Calculated properties

interstitial O near the interfaces of the HfO2/SiO2 stack on Si(110) (3.5 Å into the amorphous HfO2 from interface 3, the second interface of SiO2 with HfO2, bonded to 1 Hf + 1 Si at charge 0, bonded to 2 Hf + 1 Si at charge -2) was studied in r2SCAN (remark: one site in one model; one charge is only metastable; the defect moves or rebonds away from this site; its depth differs with its charge; the same calculation in HSE06 missed its lab check), where its 0/-2 CTL with respect to the VBM of Si equals -0.37 eV.
interstitial O near the interface of SiO2 on Si(111) (0.7 Å into the Si from interface 1, bonded to 2 Si at charge 0, bonded to 2 Si at charge -2) was studied in HISS (remark: one site in one model; one charge is only metastable; its rebonding leaves an atom further out short of a bond; the same calculation in HSE06 missed its lab check), where its 0/-1 CTL with respect to the VBM of Si equals 4.01 eV, its 0/-2 CTL with respect to the VBM of Si equals 2.85 eV and its -1/-2 CTL with respect to the VBM of Si equals 1.70 eV.